First-principles data

the reaction CoH(PF3)4* → Co(PF3)4* + H* on Co/Si-terminated CoSi(100) precovered with 3.8 I per nm², 1.56 nm² cell
functional: RPBE//rev-vdW-DF2
remark: the search may have missed a lower arrangement of the layer; the reactant is unbound in this method, so this means little
activation energy from the adsorbed reactant: 1.39 eV

Rh(hfac)(CO)2* → Rh(hfac)(CO)* + CO* on Rh(211) with 4.5 Si atoms nm⁻² preadsorbed, 1.78 nm² cell, hfac: hexafluoroacetylacetonate
functional: optB88-vdW//rev-vdW-DF2
remark: the same calculation in rev-vdW-DF2 missed its lab check on clean surfaces' barriers; DFT didn't follow the whole path
activation energy from the adsorbed reactant: 0.22 eV
ETS relative to the gas-phase reactant: -3.10 eV

bilayer of H-WSTe (Te-W-S from the bottom) on H-WSTe (S-W-Te from the bottom) in AbA AcA stacking, anion positions in capital letters, lowest atomic plane first
functional: LDA
remark: not checked against measurements
E − E(AbA BaB): 89.00 meV per unit cell
distance from the top atomic plane of the lower layer to the bottom atomic plane of the upper layer: 4.151 Å

an adatom of Fe on free-standing monolayer 2H-MoSe2
functional: r2SCAN+rVV10
remark: the same atoms are lower as another defect; such values missed their lab check
trap level Et − Ev (0/-): 1.85 eV
trap depth Ec − Et (0/-): -0.28 eV
CTL (0/-1) w.r.t. vacuum: -3.73 eV

encounter complex of TiBr4 and SiHCl preceding the gas-phase insertion that yields Ti(SiHBrCl)Br3, spin singlet
functional: ωB97X-D3(BJ)
Ti–Br separation for the bond that undergoes scission in the reaction: 2.47 Å
bond order (Mayer) of the Ti–Br bond broken on going from reactants to products: 0.77
distance between the Ti and Si atoms that become bonded in the reaction: 3.12 Å
Mayer bond order of the new Ti–Si bond made by the reaction: 0.27
distance between the Si and Br atoms that become bonded in the reaction: 2.46 Å
Mayer bond order of the new Si–Br bond made by the reaction: 0.65

β-Si3N4(0001) with NH2 and NH coverages of 6.0 and 6.0 nm⁻², band of the symmetric C-H stretch of CH3 bonded to C (one mode per cell) at the reacting site after the step N-Hf(NH2)(NEtMe)2* + NH3 → N-Hf(NH2)2(NEtMe)* + HNEtMe (earlier: Hf(NEtMe)4 binds at N-H and loses NEtMe as HNEtMe, then NH3 replaces the grafted group's NEtMe with NH2, releasing HNEtMe), 1.5 nm² supercell
functional: PBEsol
remark: such values missed their lab check in r2SCAN+rVV10; the product may have lower forms
ν̃_harm: 2938 cm^-1

amorphous 2:3:1 indium-gallium-zinc oxide, Ga atom (bonded to 4 O at 1.84 to 1.92 Å) (the lower in coupling of 2 such), no defects, quench #6
functional: LAK on r2SCAN geometries
remark: such values missed their lab check; a learned potential made the glass
⁷¹Ga QCC (C_Q): 20.1 MHz

amorphous In-Ga oxide (In:Ga = 3:1), O atom (of a hydroxyl; neighbours Ga at 1.95 Å (which has 3 O), In at 2.16 Å (5 O); H at 1.015 Å; 1.02 Å from the defect) at interstitial H (charge -1; as a hydroxyl; nearest metals Ga at 2.3 Å, In at 2.4 Å, Ga at 2.6 Å, In at 2.6 Å and In at 3.4 Å)
functional: r2SCAN
remark: such values missed their lab check; a learned potential made the glass; it may ionize in a larger cell; metals trap two of the electrons, and in HSE06 such forms are almost never as stable as charge +1
¹⁷O quadrupole coupling constant (C_Q): 4.94 MHz
asymmetry ηQ of the quadrupole coupling tensor: 0.40

interstitial H near the interface of Hf0.5Zr0.5O2/SiO2 on Si(001), 0.6 Å into the amorphous SiO2 from interface 2, the first interface of SiO2 with Hf0.5Zr0.5O2, bonded to 1 O at charge +1, bonded to 1 Hf at charge -1, Fermi level at the VBM of Si, against H2 molecules
functional: HSE06
remark: one site in one model; not checked against measurements
formation energy of the defect with charge q = +1: -0.27 eV

monoclinic HfO2 (space group P21/c), Mg on Hf's site next to interstitial Cu, charge +2, spin 1/2, about C1 symmetry, nucleus: Hf with 7 O at 2.03 to 2.26 Å, 2.12 Å from the atom with the most spin
functional: DD-PBE0 on HSE06 geometries
remark: hardly checked against measurements for such a metal; the isotropic part lacks core polarization
Hf-177 isotropic HFCC: -20.2 MHz
¹⁷⁷Hf anisotropic hyperfine parameter b (A∥ = a + 2b): -0.63 MHz

amorphous 3:1:1 indium-gallium-zinc oxide, nearest metal to an H on metal at an O vacancy holding one H (charge +1)
functional: HSE06 ΔSCF on r2SCAN geometries
remark: not checked against measurements; a learned potential made the glass; without the cell's charged background, about 0.2 eV higher per unit of positive charge
Zn 2p ⟨ΔEb⟩ over 6 Zn sites (zero at the mean Zn binding energy of the film without defects): 0.30 eV
lowest shift in Zn 2p core-electron binding energy (ΔCEBE) among 6 zinc sites, measured from the zinc mean in the defect-free film: 0.00 eV
ΔBE(Zn 2p) relative to the Zn mean in the defect-free film (max of 6 Zn sites): 0.63 eV

ordered Mg0.5Zn0.5O (space group #26), Ag at the Zn position, chemically ordered alloy, growth conditions giving the lowest formation energy, Δμ(Ag) = 0 eV, Δμ(Zn) = -2.18 eV with respect to elemental Ag and Zn
functional: r2SCAN with HSE06 band edges
remark: the host itself is unstable; the chemical potentials are unsure; not checked against measurements
E_form at the VBM (q = +1): 1.13 eV
E_form at the VBM (q = 0): 2.14 eV
E_form at the VBM (q = -1): 4.12 eV
defect formation energy E^f for a mid-gap Fermi level: 2.14 eV